Calculated properties

| Compound | Case | Functional | Remark | Smallest bonded Si–Ge distance [Å] | Longest Si-Ge bond distance [Å] | Distance from surface Si to the bonded Ti atom of the adsorbate [Å] |
|---|---|---|---|---|---|---|
| Si0.5Ge0.5(100)-(2×1), with one H on each dimer atom | surface Si atom (bonded to 3 Ge, and to Ti of the adsorbate; 0.1 Å above the adsorbate-free surface's top heavy atom) beside the adsorbed product of the step Si-H* + Ti(OiPr)4 → Si-Ti(OiPr)3* + iPrOH, coverage 0.82 per nm² | r²SCAN+rVV10 | one random arrangement of the alloy; the product may have lower forms | 2.40 | 2.46 | 2.60 |